Simulation summary

[r2SCAN meta-GGA] nickel silicide Ni₃Si₄ (R3̄m), (101̄1) facet, 9.3 Å film: N(E) within ~0.2 eV of E_F = 0.410 states/eV per atom